NbSi₂ (niobium disilicide) (#180), B bound to the Si vacancy, B adjacent to 7 Si and 5 Nb
functional: RPBE on rescaled r2SCAN geometries
remark: not checked against measurements
binding energy of interstitial boron to the vacancy excluding ZPE (positive for attraction): 1.70 eV
Eb(B–vacancy) for interstitial B (positive = bound, incl. r²SCAN ZPE): 1.76 eV